GeO₈Si₃ in P321, P321-ordered, unlike-pair fraction 50% by MACE-MPA-0 (machine-learned potential) => energy relative to the P3 order -0.048 meV/atom